Simulation summary

According to GGA-PBEsol, randomly placed Zr atoms on Al sites in ZrAl in Cmcm, no. 63 (Al-site fraction 12%, overall site fraction 6.2/100) has a shortest Al–Al distance of 2.58 Å, a shortest Al–Zr distance of 2.76 Å and a shortest Zr–Zr distance of 2.80 Å.
At the GGA-PBEsol level, antisite disorder in nickel monoaluminide in Pm-3m, no. 221 (long-range atomic order 0.91, ordered limit 1, random limit 0) shows a shortest Al–Al distance of 2.54 Å, a shortest Al–Ni distance of 2.34 Å and a shortest Ni–Ni distance of 2.45 Å.